Calculated properties

Within GGA-PBE, the C_P defect in antifluorite Ir2P (1 in 8) is found to have a DOS within ~0.4 eV of EF of 0.367 states/eV per atom.

Within LAK, the (11-20) surface of Al2PSb (P3m1) (8.2 Å film) (remark: doubtful: it includes the strain energy of another functional's geometry) is found to have a surface energy of 0.56 J m-2.

Within PET-OMat-S (machine-learned potential), trigonal VZr2N3 (P-3m1, No. 164) is found to have an atomic volume of 11.1 Å3/atom.

Within r2SCAN meta-GGA, the (110) surface of Ni2GeSi (Pmm2) (6.9 Å film) is found to have a vacuum work function of 4.78 eV.

orthorhombic ZrGeO4(100) (Cmmm, No. 65) (9.8 Å film) was studied in HSE06@PBE, where its calculated lowest direct bandgap equals 2.387 eV.

A neutral Zr-on-Ge antisite (site 2 of 2) in HfZrGe2O8 (I-4) (24-atom cell, from the pure elements) was studied in GGA-PBE (remark: doubtful), where its defect formation energy equals -4.93 eV.

tetragonal Al2AgNiRu (I4mm, No. 107) was studied in GGA-PBEsol (remark: without LO-TO splitting), where its top zone-centre optical mode equals 335 cm^-1.

Cs2PbCdBr3Cl3 (Pmmm) was studied in SevenNet-0 (machine-learned potential) (remark: doubtful: the cell and its end members may not have kept one structure), where its Cs2PbCdBr6–Cs2PbCdCl6 mixing energy (P4/mmm endmembers as reference) equals -3.479 meV/atom.

A sheet of Bi3SbTe6 (Cm) (1 layer) was studied in HSE06 hybrid DFT, where its calculated band gap Eg equals 1.35 eV.

Within PET-OMAD-S (machine-learned potential), monoclinic GeSi2N4(010) (P2_1/m, No. 11) (7.5 Å film) is found to have a surface energy of 2.55 J m-2.

Within r2SCAN meta-GGA, hexagonal Pd3Mg2O8 (P6_3mc, No. 186) (remark: doubtful: it includes the strain energy of another functional's geometry) is found to have a formation enthalpy of -1.25 eV per atom.

Within PET-OMAD-S (machine-learned potential), MoWSi4 (Cmmm) is found to have a shear modulus (VRH average) of 164.4 GPa, a Hill Young's modulus EH of 390.8 GPa, a maximum zone-centre phonon frequency ω_max of the modelled cell of 421.3 cm^-1, a WSi2–MoSi2 mixing energy (I4/mmm endmembers as reference) of -3.918 meV/atom, a polycrystalline Poisson's ratio ν (Hill average) of 0.189 and an isotropic aggregate VP of 7.251 km s⁻¹.

HfSnS3Se (P3m1) was studied in TPSS, where its calculated largest Eg near the Fermi energy equals 0.621 eV and its calculated energy separation between the highest filled and lowest empty states equals 0.621 eV.

Within PET-OMAD-S (machine-learned potential), Bi substituting for Sb in Au5Sb (R32) (1 in 4) is found to have a substitution energy E_sub of 0.08 eV.

A 2D sheet of Bi2BrCl5 was studied in HSE06@PBE (remark: doubtful), where its IP equals 8.30 eV.

rhombohedral Zr2CN(10-10) (R-3m, No. 166) (3.8 Å film) was studied in SevenNet-0 (machine-learned potential), where its surface energy equals 2.20 J m-2.